DFT results

r²SCAN+rVV10 gives the reaction O-GaMe2* + OH → O-GaMe(CH2)* + H2O (hydrogen abstraction by a radical; following O-H* + GaMe3 → O-GaMe2* + CH4; the grafted Ga is bonded to one O and one OH of the surface) on α-cristobalite SiO2(101) with a single-silanol surface concentration of 4.9 × 10¹⁴ cm⁻² (simulation cell of area 1.63 nm²) (remark: the saddle may be that of another motion; charges from the smooth valence density) a QTAIM charge on the reacting C atom at the transition state of -0.36 e, a QTAIM charge on the reacting H atom at the transition state of 0.05 e and a QTAIM charge on the reacting O atom at the transition state of -0.67 e.
r²SCAN+rVV10 gives the etch step H2O2(g) → H2O (near the surface, with no covalent bond to it) + O (on a further C and a further H), with the surface's C-H parted (the first reaction of H2O2 near the C-C dimer bond of (*C)2(*CH)CH) on hydrogen-terminated diamond(100) (2×1), a single H on every dimer atom (cell area 1.01 nm²) a net Bader charge on the reacting C atom at the saddle point of 0.01 e.
r²SCAN+rVV10 gives the reaction N-GaMe2* + N → N-GaMe(CH2)* + NH (hydrogen abstraction by a radical; following N-H* + GaMe3 → N-GaMe2* + CH4; the grafted Ga is bonded to one N and one NH2 of the surface) on GaN(10-10) with every surface Ga capped by one NH2 and every surface N by one H (simulation cell of area 0.99 nm²) (remark: charges from the smooth valence density) a QTAIM charge on the reacting C atom at the transition state of -0.52 e, a QTAIM charge on the reacting H atom at the transition state of 0.30 e and a QTAIM charge on the reacting N atom at the transition state of -0.31 e.